Calculated properties

rutile titanium dioxide (space group No. 136) / SevenNet-l3i5 (machine-learned potential) / energy relative to the P6422 structure -8.47 meV/atom